- orthorhombic Zr$_7$NbNi [Fmm2]: r²SCAN DOS near E$_F$ (about ±0.4 eV) 1.347 states/eV per atom
- tetragonal Hf$_3$TaRu$_4$ [P4/mmm], Mn at the Hf position (site 2 of 2), site fraction 1/12: GGA-PBEsol (remark: doubtful) substitutional energy 1.3 eV
- orthorhombic K$_2$SiP$_2$ [Ibam], Na at the K position, site fraction 1/12: HSE lattice parameter along the a axis 6.872 Å, b-axis lattice constant 12.86 Å, c-axis lattice parameter 6.107 Å, ⟨d$_{NN}$⟩ (dopant site, 10-fold coordination) 3.382 Å, relative variation of the volume per atom -1.246 %
- Sc$_3$Pt$_2$, slab model of the (10$\bar{1}$0) surface, t ≈ 12 Å, outermost Pt atoms replaced with Pd: HSE E$_{vac}$ − E$_F$ 3.7 eV